{"compound": "In-Sn compound In5Sn6", "space_group": "C2/m", "system": "(1 1 0) slab, 16.2 Å thick", "method": "DFT (PBEsol)", "D(E) averaged from about 0.2 eV below to about 0.2 eV above E_F [states/eV per atom]": 0.490}
{"compound": "V-Pt-Zn compound V2Pt3Zn", "space_group": "P4/mmm", "system": "(1 1 0) slab, 7.7 Å thick", "method": "BLYP", "D(E) averaged from about 0.2 eV below to about 0.2 eV above E_F [states/eV per atom]": 1.040}
{"compound": "Nb2CoSi2 (niobium cobalt silicide)", "space_group": "C2/m", "method": "DFT (r2SCAN)", "D(E) averaged from about 0.2 eV below to about 0.2 eV above E_F [states/eV per atom]": 0.493}
{"compound": "ScCu2Si (scandium copper silicide)", "space_group": "Cmcm", "method": "WC", "D(E) averaged from about 0.2 eV below to about 0.2 eV above E_F [states/eV per atom]": 0.417}
{"compound": "Zr4CN", "space_group": "I41md", "system": "(1 1 0) slab, 8.1 Å thick", "method": "DFT (r2SCAN)", "D(E) averaged from about 0.2 eV below to about 0.2 eV above E_F [states/eV per atom]": 0.698}
{"compound": "Ca-Mg-Cu compound CaMg2Cu2", "space_group": "I4/mmm", "system": "(1 0 0) slab, 8.3 Å thick", "method": "OFR2", "remark": "doubtful", "D(E) averaged from about 0.2 eV below to about 0.2 eV above E_F [states/eV per atom]": 0.528}
{"compound": "TaSnSe2 (tantalum tin selenide)", "space_group": "P-6m2", "system": "(11-20) slab, 8.5 Å thick", "method": "r2SCAN+SOC", "D(E) averaged from about 0.2 eV below to about 0.2 eV above E_F [states/eV per atom]": 0.342}
{"compound": "IrNi3B2 (iridium nickel boride)", "system": "(100) slab, ~11 Å thick ({111} of the parent cubic lattice), outermost Ir replaced by Pd", "method": "EV93", "D(E) averaged from about 0.2 eV below to about 0.2 eV above E_F [states/eV per atom]": 0.418}
{"compound": "ordered Zr0.5Ti0.5Si2", "space_group": "Pmma", "system": "(1 0 0) slab, 10.8 Å thick", "method": "hybrid DFT (HSE06)", "D(E) averaged from about 0.2 eV below to about 0.2 eV above E_F [states/eV per atom]": 0.263}
{"compound": "Hf2WSi2 (hafnium tungsten silicide)", "space_group": "P4/mbm", "system": "(1 0 0) slab, 6.6 Å thick", "method": "DFT (r2SCAN)", "D(E) averaged from about 0.2 eV below to about 0.2 eV above E_F [states/eV per atom]": 0.850}
{"compound": "Cr-Ir compound CrIr", "space_group": "P4/mmm", "system": "(1 0 1) slab, 8.6 Å thick", "method": "HISS", "D(E) averaged from about 0.2 eV below to about 0.2 eV above E_F [states/eV per atom]": 0.545}
{"compound": "Ru-Rh-Zn-Sn compound RuRhZnSn", "space_group": "F-43m", "system": "(1 1 0) slab, 8.7 Å thick", "method": "DFT (r2SCAN)", "remark": "doubtful", "D(E) averaged from about 0.2 eV below to about 0.2 eV above E_F [states/eV per atom]": 0.564}